Calculated properties

CHOH adsorbed on Ir(111) already carrying 7.8 Cl adatoms per square nanometre, 1.03 nm² surface supercell | rev-vdW-DF2 (remark: the layer rearranges into a higher form than its reference, and a lower one may exist; the search may have missed a lower arrangement of the layer) | net Bader charge on the adsorbate 0.24 e | work function change on adsorption -0.20 eV | highest harmonic wavenumber of the adsorbate 3020 cm-1
SiH4 on Ru(10-15) + 2.4 Me-amd/nm² precoverage, 1.69 nm² cell, Me-amd: N,N'-dimethylacetamidinate | rev-vdW-DF2 (remark: an adsorbed state may be short-lived; only a state on top of the layer, and a chemisorbed one may have been missed; it may split as it lands) | net Bader charge on the adsorbate -0.02 e | work function change on adsorption 0.11 eV | highest harmonic wavenumber of the adsorbate 2176 cm-1
chd adsorbed on Mo(110) precovered with 3.6 N(CH3)2 per nm², 1.12 nm² cell, chd: 1,3-cyclohexadiene | rev-vdW-DF2 (remark: the layer rearranges into a higher form than its reference, and a lower one may exist) | net Bader charge on the adsorbate -1.02 e | work function change on adsorption -0.07 eV | highest harmonic wavenumber of the adsorbate 3057 cm-1
Rh(EtCp)(cod) adsorbed on Rh(111) precovered with 5.7 NH per nm², 1.57 nm² cell, cod: 1,5-cyclooctadiene | rev-vdW-DF2 | net Bader charge on the adsorbate -0.02 e | work function change on adsorption -0.05 eV | highest harmonic wavenumber of the adsorbate 3141 cm-1